Computed values

| formula | case | method | remark | result |
|---|---|---|---|---|
| amorphous SiOₓ with x = 1.75 (modelled as Si40O70) | reaction Si-O + H2O → Si-OH + H-O of one molecule with one Si-O bond, at one 1.62 Å bond picked as typical, with the attacked Si bonded to 4 O, and the leaving O to 2 Si at an angle of 127° to the bond, in the product | r2SCAN+rVV10 | the glass is a bond-switching model | Bader charge of the attacked Si 3.25 e; Bader charge of the leaving O -1.50 e; Bader charge of the molecule's O -1.47 e; Bader charge of the transferred H 0.69 e |
| gas-phase reaction GaMe2(OiPr) + HF → GaMeF(OiPr) + CH4 | - | r2SCAN-D4//PBE0-D3(BJ) | not checked against measurements; the barrier from the reactants' complex may be much higher | activation enthalpy at 298 K (one step, from separated reactants) 12.5 kJ/mol |
| an adlayer of cod on Rh(211) | 1.78 nm² cell, cod: 1,5-cyclooctadiene | r2SCAN+rVV10//rev-vdW-DF2 | not checked against measurements; a forced packing, past saturation; the slab's lower magnetic state isn't used | mean adsorption energy per adsorbate (negative if bound) (3.4 per nm²) -1.81 eV |
| a single W adatom on Cu(100) under 3% of biaxial tension | - | r2SCAN+rVV10 | functionals disagree on its spin | distance to the nearest Cu atom (at the easiest hop's saddle) 2.38 Å; height above the clean surface's outermost atom (at the easiest hop's saddle) 1.69 Å; Bader charge (at the easiest hop's saddle) 0.25 e; magnitude of its Hirshfeld spin moment (at the easiest hop's saddle) 3.65 μB |